Simulation summary

We ran rev-vdW-DF2 on O2 adsorbed on bare IrO2(110) (coverage 0.83 per nm², intact) (remark: the thin slab distorts) and found that its shortest O(adsorbate)-Ir(surface) bond length is 1.99 Å.